Task: estimate the LDA result for PtZn3 intermetallic [Pmm2].
Answer: theoretical band gap 0.00 eV

Q: What does PBEsol+D3(BJ) give for InGaAlAs3 [Pmm2]?
A: The theoretical band gap is 0.43 eV.